DFT results

With harmonic transition-state theory on r2SCAN+rVV10//rev-vdW-DF2, we obtain for the reaction MoH2Cp2* + O* → MoH2(cyclo[CCHCHCHCH])(Cp)* + OH* on Mo(110) precovered with 11.4 O per nm² (lateral cell area: 1.75 nm²) (remark: the same calculation in rev-vdW-DF2 missed its lab check on clean surfaces' barriers; an adsorbate's ring lies on the surface, and has nearly left its metal; the layer rearranges into a lower form than its reference; the layer has a lower arrangement that the search missed; the barrier may be far too high, as the path may not begin at the reactant's lowest pose; the layer rearranges into a higher form than its reference, and a lower one may exist; may be too fast, as any rise to the separated fragments isn't counted) a log10 of the forward rate constant in s⁻¹ at 200 °C, per site at unit coverages of -4.2, a log10 of the forward rate constant in s⁻¹ at 300 °C, per site at unit coverages of -1.1 and a log10 of the forward rate constant in s⁻¹ at 400 °C, per site at unit coverages of 1.2.